Calculated properties

ScNi5B2 [Immm] was studied in DFT (r2SCAN), where its avg. Bader vol. (Sc) equals 10.1 Å³, its avg. Bader vol. (Ni) equals 11.2 Å³ and its avg. Bader vol. (B) equals 8.5 Å³.

Zn2S2O7 [P-1] was studied in DFT (r2SCAN), where its avg. Bader vol. (Zn) equals 10.1 Å³, its avg. Bader vol. (S) equals 7.3 Å³ and its avg. Bader vol. (O) equals 14.5 Å³.

Pb2HF5 [Cmcm] was studied in r2SCAN+rVV10, where its avg. Bader vol. (Pb) equals 24.1 Å³, its avg. Bader vol. (H) equals 0.9 Å³ and its avg. Bader vol. (F) equals 17.4 Å³.

C8H23AgN2O5 [P-1] was studied in r2SCAN+rVV10, where its avg. Bader vol. (Ag) equals 22.8 Å³, its avg. Bader vol. (C) equals 7.6 Å³, its avg. Bader vol. (O) equals 18.1 Å³, its avg. Bader vol. (N) equals 12.6 Å³ and its avg. Bader vol. (H) equals 5.0 Å³.

Within DFT (r2SCAN), InAu6Y [C2/m] is found to have an avg. Bader vol. (Y) of 13.5 Å³, an avg. Bader vol. (Au) of 20.6 Å³ and an avg. Bader vol. (In) of 15.9 Å³.

Ga3Rh4Mn [R-3m] was studied in DFT (r2SCAN), where its avg. Bader vol. (Mn) equals 10.0 Å³, its avg. Bader vol. (Rh) equals 16.5 Å³ and its avg. Bader vol. (Ga) equals 11.0 Å³.

In3Rh2Ba3 [Cmcm] was studied in DFT (r2SCAN), where its avg. Bader vol. (Ba) equals 30.2 Å³, its avg. Bader vol. (Rh) equals 28.8 Å³ and its avg. Bader vol. (In) equals 31.5 Å³.

Within DFT (r2SCAN), Gd4IrIn [F-43m] is found to have an avg. Bader vol. (Gd) of 23.7 Å³, an avg. Bader vol. (Ir) of 33.9 Å³ and an avg. Bader vol. (In) of 34.6 Å³.

Ga4Cu3RhSr2 [P-4m2] was studied in DFT (r2SCAN), where its avg. Bader vol. (Sr) equals 18.2 Å³, its avg. Bader vol. (Rh) equals 22.1 Å³, its avg. Bader vol. (Cu) equals 18.0 Å³ and its avg. Bader vol. (Ga) equals 18.8 Å³.

Within DFT (r2SCAN), Ce2Te4O11Cl2 [P-1] is found to have an avg. Bader vol. (Ce) of 15.7 Å³, an avg. Bader vol. (Te) of 20.5 Å³, an avg. Bader vol. (Cl) of 33.0 Å³ and an avg. Bader vol. (O) of 16.6 Å³.

Within r2SCAN+rVV10, ZrCuKTe2S [Cmcm] is found to have an avg. Bader vol. (K) of 20.5 Å³, an avg. Bader vol. (Cu) of 13.8 Å³, an avg. Bader vol. (Zr) of 14.2 Å³, an avg. Bader vol. (Te) of 39.6 Å³ and an avg. Bader vol. (S) of 26.1 Å³.

Within DFT (r2SCAN), ScAgSeS [Cm] is found to have an avg. Bader vol. (Ag) of 19.5 Å³, an avg. Bader vol. (Sc) of 10.4 Å³, an avg. Bader vol. (Se) of 27.7 Å³ and an avg. Bader vol. (S) of 25.6 Å³.